Computed values

PBEsol run on Ge₄WSiO₈ [P2/m] finished: mean distance from the Si site to its 6 nearest neighbours = 1.814 Å
rev-vdW-DF2 run on SiPSe₃ [C2/m] finished: mean distance from the Si site to its 6 nearest neighbours = 2.543 Å
PBEsol run on Na6SiWO8 [P2] finished: mean distance from the Si site to its 6 nearest neighbours = 2.038 Å
PBE run on HfSiO₄ [C2/m] finished: mean distance from the Si site to its 6 nearest neighbours = 1.824 Å
rev-vdW-DF2 run on Si₂Ge₂SSe₇ [Cm] finished: mean distance from the Si site to its 6 nearest neighbours = 2.475 Å
PBEsol run on ZrSi₃O₈ [P2/m] finished: mean distance from the Si site to its 6 nearest neighbours = 1.813 Å
PBE run on HfZrSi₂O₈ [C2/m] finished: mean distance from the Si site to its 6 nearest neighbours = 1.857 Å